First-principles data

r2SCAN meta-GGA predicts that BaSrNiO3 (space group C2/c) has a net magnetic moment μ of 0.00 Bohr magnetons per atom.
DFT (PBEsol) gives ordered Sc₀.₅Ga₀.₅N (space group P4/mmm, #123) a formation energy of -1.02 eV atom⁻¹.
DFT-LDA predicts that MnFePtNi (space group Pmmm, #47) (+1.2% biaxial strain in the (001) plane) has a density of electronic states g(E) within roughly 0.4 eV on either side of the Fermi level of 1.108 states/eV per atom, a maximum site-projected spin moment of 2.754 μB, a strain energy per atom of 3.165 meV per atom and a mean in-plane stress (negative in compression) of 3.550 GPa.
PBE+D3(BJ) predicts that SnZnO₂ (space group P4mm, #99) has a hole conductivity effective mass (directional harmonic mean) of 0.854 m_0.
HSE06@PBE predicts that ordered Ge₀.₅Sn₀.₅O (space group Pmm2, #25) has a calculated direct band gap of 1.196 eV.
rSCAN predicts that Pb₂HgS₃ (space group P3̄m1, #164) (remark: doubtful: it includes the strain energy of another functional's geometry) has a formation energy of -0.47 eV atom⁻¹.
DFT (PBEsol) predicts that ordered Ba₀.₅Ca₀.₅HfO₃ (space group P4/mmm, #123) (at 6 GPa) has an atomic volume of 13.5 A^3/atom.
DFT (PBEsol) gives Fe₉PtPd₂ (space group Cmmm, #65) (+1.8% shear strain between [100] and [010]) a net magnetic moment μ of 2.06 Bohr magnetons per atom.